{"formula": "SrGaC3", "sg": "R-3m", "xc": "r2SCAN meta-GGA", "magnetic moment per atom [μB per atom]": 0.0}
{"formula": "RbSr4Ge5", "sg": "Cmcm, #63", "xc": "DFT (PBE)", "magnetic moment per atom [μB per atom]": 0.0}
{"formula": "K3YV2O8", "sg": "P-3m1, #164", "xc": "r2SCAN meta-GGA", "magnetic moment per atom [μB per atom]": 0.0}
{"formula": "AlB2-type MgB2", "sg": "P6/mmm", "xc": "r2SCAN meta-GGA", "magnetic moment per atom [μB per atom]": 0.0}
{"formula": "TiIr2Be2", "sg": "I4/mmm, #139", "xc": "r2SCAN meta-GGA", "magnetic moment per atom [μB per atom]": 0.0}
{"formula": "HoOsIrP2", "sg": "P4/nmm, #129", "xc": "r2SCAN meta-GGA", "remark": "4f moments left out", "magnetic moment per atom [μB per atom]": 0.0}
{"formula": "Ac4Rh6Pd7", "sg": "Im-3m, #229", "xc": "r2SCAN meta-GGA", "magnetic moment per atom [μB per atom]": 0.0}
{"formula": "half-Heusler ZrPtSn", "xc": "r2SCAN+rVV10", "magnetic moment per atom [μB per atom]": 0.0}
{"formula": "cubic K2Sn2O3", "xc": "r2SCAN meta-GGA", "magnetic moment per atom [μB per atom]": 0.0}